Simulation summary

Task: estimate the DFT-HSE06 result for CrSeCl (No. 59).
Answer: calculated minimum direct energy gap 1.27 eV